Calculated properties

We ran GGA-PBEsol on the Σ11 (110) twist grain boundary in bcc Ta (remark: the same calculation in r2SCAN missed its lab check) and found that its grain boundary energy is 0.692 J/m².